DFT results

Q: What does MACE-MPA-0 (machine-learned potential) give for tetragonal CoPtCu3Al3 (space group #99)?
A: The single-crystal elastic constant C44 is 101.3 GPa and the VRH Poisson's ratio is 0.358.

Q: What does MACE-MPA-0 (machine-learned potential) give for Au4Ag4Cd (space group I4/mmm)?
A: The single-crystal elastic constant C44 is 36.60 GPa, the VRH Poisson's ratio is 0.383, the polycrystalline longitudinal sound velocity is 3.098 km s⁻¹, the vt (polycrystal) is 1.348 km s⁻¹ and the Debye temperature from elastic wave velocities is 172.1 K.